Computed values

| Compound | System | Theory | Remark | Activation energy relative to the separately adsorbed reactants [eV] |
|---|---|---|---|---|
| H abstraction from NH₃* by Me-amd* yielding NH₂* and HMe-amd* on the (10-11) surface of ruthenium | HMe-amd: N,N'-dimethylacetamidine, Me-amd: N,N'-dimethylacetamidinate | RPBE//rev-vdW-DF2 | the barrier may be too low, as DFT didn't follow the whole path | 1.09 |